compound; method; remark; work of separation [J/m²]
orthorhombic Co₂Si (101) deposited on tetragonal CdGeAs₂ (110); r²SCAN+rVV10; this method failed a lab check: work of separation; 2.48